Simulation summary

LaYNi4Ga2 (P-6m2) by DFT (r2SCAN) => V/N 17.3 A^3/atom
C₁₀F₈ (P2₁/c) by rev-vdW-DF2 => hole effective mass (harmonic mean over directions) 6.577 m₀
TiSi (Cmmm) by WC => density of electronic states g(E) within roughly 0.2 eV on either side of the Fermi level 0.550 states/eV per atom, Fermi velocity averaged over the Fermi surface 4.267 10⁵ m/s
Rb₄SnPb₃Br₁₂ (I4/m) by DFT (r2SCAN) => computed energy band gap 1.86 eV
Mg₂Sc₂Au (I4/mmm) by DFT (r2SCAN) => bulk elastic modulus 61 GPa
Y₂Co₅As₂ (P4/mmm) by hybrid DFT (HSE06) (remark: doubtful: it includes the strain energy of another functional's geometry) => ΔEf -0.35 eV per atom
MoH₃F₃ (R3m), P = 8 GPa by HSE06+D3 => (V − V0)/V0 -6.952 %
PbTi₃O₇ (P2₁/m) by HSEsol => computed smallest direct gap 3.587 eV